r2SCAN run on monoclinic La2Cu2Al3 (space group C2/m) finished: interband ε2 (3 eV) = 12, interband ε2 (5 eV) = 7.8
r2SCAN run on Hf2FeCo3 (space group R-3m) finished: width of hyperbolic range = 0.00 eV, mean interband ε2 from 800 to 2500 nm = 41
r2SCAN+rVV10 run on monoclinic Sr2AlGeP (space group P21/m) finished: mean electron effective mass = 0.51 electron masses
r2SCAN run on tetragonal KLi2VO4 (space group I-42m) finished: distance to the next valence band = 0.00 eV
r2SCAN+rVV10 run on trigonal LiScPo2 (space group P-3m1) finished: formation energy = -1.11 eV per atom
r2SCAN+rVV10 run on TlGeI3 (space group Pnma) finished: electron mass (along b) = 0.20 m_e, electron mass (along a) = 0.50 m_e, electron mass (along c) = 0.81 m_e
r2SCAN run on UCuGa (space group P63/mmc) finished: mean Bader charge (U) = 0.90 e, mean Bader charge (Cu) = -0.48 e, mean Bader charge (Ga) = -0.42 e
r2SCAN run on cubic Sr2PtScO6 (space group Fm-3m) finished: net magnetic moment = 0.10 μB per atom
r2SCAN run on orthorhombic Y11Pt4Ga9 (space group Cmmm) finished: nearest neighbours (Y–Pt) = 2.77 Å, nearest neighbours (Ga–Ga) = 2.84 Å, nearest neighbours (Pt–Ga) = 2.87 Å, nearest neighbours (Y–Ga) = 3.08 Å
r2SCAN run on tetragonal LaSc2Co (space group P4/mmm) finished: magnetisation = 0.034 T, spin polarisation at Fermi level = 17 %
r2SCAN+U run on FeSeO4 (space group Pnma) finished: field gradient Vzz (Fe) = 15.5 ×10²¹ V/m², field gradient's asymmetry (Fe) = 0.55, field gradient Vzz (Se) = -1.53 ×10²¹ V/m², field gradient's asymmetry (Se) = 0.15
r2SCAN run on rhombohedral Mg2Al17 (space group R-3m) finished: states at the Fermi level = 0.39 per eV per atom